Formula; System; Theory; Remark; Result
Sn(tBu)(NMe2)3 adsorbed on α-cristobalite SiO2(101) with 4.9 single silanols per nm²; coverage 0.61 per nm², intact; RPBE-D3//r2SCAN+rVV10; the same calculation in r2SCAN+rVV10 missed its lab check; adsorption energy, defined as E(adsorbate/surface) − E(surface) − E(free adsorbate) -1.23 eV
Cl_O defect in amorphous InGaZnO4 with a low mass density of 5.24 g cm⁻³; on a host O site, original nearest neighbours Zn (1.99 Å), Zn (2.00 Å), In (2.05 Å) and In (2.16 Å); DD-PBE0; "a learned potential made the glass; not checked against measurements; one site in one model; the ion has left its site, so it's more like an interstitial near a neutral vacancy; includes a lasting rearrangement of the glass"; transition level ε(+1/-1) measured down from the CBM -0.20 eV
pyridine adsorbed on bare Al(111); coverage 0.91 per nm², intact; r2SCAN+rVV10; some Bader basins are ill defined; sum of the net atomic Bader charges over the adsorbate -0.16 e
bare Cu(111); "tetraisopropoxohafnium adsorbed on a full inhibitor layer of aniline (bound by aniline → C6H6N* + ½ H2; 5.4 per nm²), 1.48 nm² cell"; r2SCAN+rVV10; not checked against measurements; molecular adsorption energy (negative if bound) -0.81 eV